Calculated properties

formula & symmetry & theory & result \\
\hline
monoclinic SrB2S4 & P21/c, No. 14 & r2SCAN & elastic modulus c11 84.8 GPa; elastic modulus c12 34.3 GPa; elastic modulus c13 31.0 GPa; elastic modulus c22 111 GPa; elastic modulus c23 30.8 GPa; elastic modulus c33 92.6 GPa \\
monoclinic Hf5TiC6 & C2/m, No. 12 & r2SCAN & elastic modulus c44 196 GPa; elastic modulus c55 195 GPa; elastic modulus c66 189 GPa; elastic modulus c15 -7.5 GPa; elastic modulus c25 6.5 GPa; elastic modulus c35 0.2 GPa \\
hexagonal MgNi6Sn6 & P6/mmm, No. 191 & r2SCAN & elastic modulus c11 184 GPa; elastic modulus c12 84.5 GPa; elastic modulus c13 77.7 GPa; elastic modulus c33 271 GPa; elastic modulus c44 32.2 GPa \\
monoclinic CaAg2AlF8 & P2/m, No. 10 & r2SCAN & elastic modulus c11 30.5 GPa; elastic modulus c12 22.9 GPa; elastic modulus c13 28.0 GPa; elastic modulus c22 142 GPa; elastic modulus c23 26.6 GPa; elastic modulus c33 50.1 GPa \\
trigonal SrPtRhO6 & P312, No. 149 & r2SCAN & elastic modulus c11 201 GPa; elastic modulus c12 111 GPa; elastic modulus c13 69.0 GPa; elastic modulus c33 104 GPa; elastic modulus c44 42.0 GPa; elastic modulus c15 12.7 GPa \\
triclinic ZnNi9O10 & P-1, No. 2 & r2SCAN+U & elastic modulus c24 9.2 GPa; elastic modulus c25 -9.8 GPa; elastic modulus c26 -11.3 GPa; elastic modulus c34 -6.2 GPa; elastic modulus c35 16.9 GPa; elastic modulus c36 -2.8 GPa \\
rhombohedral Zn2GaV3O8 & R-3, No. 148 & r2SCAN+U & elastic modulus c15 -0.3 GPa \\
orthorhombic Y2Rh4PtB4 & Fmmm, No. 69 & r2SCAN & elastic modulus c44 64.5 GPa; elastic modulus c55 93.4 GPa; elastic modulus c66 69.1 GPa \\